Q: What does PBEsol on r2SCAN geometries give for a substitutional Ca impurity at the Al site in nickel monoaluminide (NiAl) (space group Pm-3m) (remark: not checked against measurements)?
A: The Ca impurity formation energy, referenced to bulk Ca and bulk Al is 2.66 eV.

Q: What does r2SCAN give for a substitutional Zn impurity at the Zr site in zirconium monocarbide (ZrC) (space group Fm-3m) (element-rich limits at μ_i = μ_i(pure element) or where a vacancy formation energy reaches zero, other compounds neglected) (remark: not checked against measurements)?
A: The solution energy of Zn under Zr-rich conditions, relative to bulk Zn is 5.61 eV and the solution energy of Zn under C-rich conditions, relative to bulk Zn is 4.47 eV.